We ran PET-MAD-S 1.6 (machine-learned potential) on CsCl-type CsBr (Pm-3m) and found that its enthalpy of formation is -2.14 eV atom⁻¹. Measurements on it find a formation enthalpy of -400 kJ/mol (298 K).

When ScYO<sub>3</sub> (R-3c, #167) is calculated with WC (remark: doubtful: it includes the strain energy of another functional's geometry), the enthalpy of formation is -3.76 eV atom⁻¹.

When MgSnSeTe (P-6m2) is calculated with PET-MAD-S 1.6 (machine-learned potential) (remark: doubtful: it includes the strain energy of another functional's geometry), the enthalpy of formation is -0.51 eV atom⁻¹.

We ran PET-MAD-S 1.6 (machine-learned potential) on Cu<sub>4</sub>RbTe<sub>3</sub> (P4/mmm, #123) and found that its enthalpy of formation is -0.31 eV atom⁻¹.